1. alpha-AlF3 (01-12), 5-fold coordinated site, vacancy left by removing a top Al atom (originally bonded to 5 F) and 3 F, 1.92 nm² cell: ωB97M-V//r²SCAN+rVV10 (remark: not checked against measurements) change in energy once the other metal atoms can change sites -0.37 eV